DFT results

Calculations on Au2HgSiS2Se2 (Fmm2) with r2SCAN yield a formation enthalpy of -0.20 eV atom⁻¹. With revTPSS, we obtain for Bi5GeS4 (No. 87) a formation enthalpy of -0.12 eV atom⁻¹. Calculations on zirconium niobium carbide (Zr4NbC4) (No. 87) with r2SCAN yield a formation enthalpy of -0.91 eV atom⁻¹. Calculations on TiCu2Al intermetallic (No. 221) with BEEF-vdW (remark: doubtful: it includes the strain energy of another functional's geometry) yield a formation enthalpy of -0.18 eV atom⁻¹. Calculations on TiS3 (Cmcm) with HSE06+D3(BJ) (remark: doubtful: it includes the strain energy of another functional's geometry) yield a formation enthalpy of -1.24 eV atom⁻¹. Calculations on CoAgAl2 intermetallic (No. 225) with PET-OMat-S (machine-learned potential) yield a formation enthalpy of -0.19 eV atom⁻¹. With MACE-MPA-0 (machine-learned potential), we obtain for Mn2CoNi9 intermetallic (No. 123) a formation enthalpy of -0.08 eV atom⁻¹. Calculations on cesium lithium iodide (CsLi2I3) (No. 115) with PBEsol yield a formation enthalpy of -1.48 eV atom⁻¹.